Simulation summary

IrCsTe2 (space group R-3m) (uniaxially strained by +1.5% along [0001]) was studied in DFT (r2SCAN), where its total energy per atom referenced to zero strain equals 1.084 meV atom⁻¹ and its tension-positive uniaxial stress equals 0.745 GPa.